DFT results

Mo2Co3RhCu2 (#21) by r2SCAN => transverse speed of sound in a polycrystal 3.182 km/s, elastic Debye temperature 461.5 K
Mg2MnPd3 (P-3m1), (10-10) surface, 3.8 Å film by PBEsol+DMFT (remark: not the ground state) => largest lasting moment of a d shell in the paramagnet 4.046 μB, largest instantaneous moment of a d shell 4.102 μB
In4Se3S (Imm2), As substituting for Se (site 1 of 3), 1 in 12 by r2SCAN+D3(BJ) => substitution energy 1.9 eV
ordered Hf0.8Zr0.2S1.6Te0.4, ultrathin sheet by r2SCAN => electron affinity 5.0 eV
HfTiMoNi (P4mm), neutral Ti vacancy, 32-atom cell by PBEsol => density of states within about 0.4 eV of the Fermi level 0.897 states/eV per atom
TaRh, (001) thin film, thickness ≈ 11 Å, indexed as {0001} in the underlying hexagonal cell, Cu substituted for the outermost Rh by HSE06 => work function 4.5 eV
ordered PbS0.2Se0.8(110) surface (#87), 13.6 Å thick by PBEsol => surface energy 0.3 J/m2
BaMgAsF (#129), Si on the As site (SiAs), substitution level 1/8 by r2SCAN => lattice constant a 4.387 Å, lattice constant c 9.708 Å, mean distance from the doped site to its 4 nearest neighbours 2.714 Å, change in volume per atom 0.594 %
Co3Pd2CuSe8 (#160), neutral Pd self-interstitial (Pd(i)), 28-atom supercell by PBEsol => density of states within about 0.4 eV of the Fermi level 0.474 states/eV per atom
Ge3C(11-20) surface (#166), 7.3 Å thick by MACE-MPA-0 (machine-learned potential) => surface energy 0.5 J/m2
SrCaSn (#216) by TASK => electron effective mass 0.48 m_e
In2GaTeSe2 (#8), ultrathin sheet, N = 2 layers by LDA (remark: doubtful) => ionization potential 5.2 eV